Simulation summary

At the HSE06 level, P incorporated on the C sublattice (PC) (site 5 of 6) in Nb<sub>3</sub>Ta<sub>2</sub>HfC<sub>6</sub> (#156) (1 in every 24 substituted) (remark: doubtful: it includes the strain energy of another functional's geometry) shows an energy of substitution of 1.29 eV.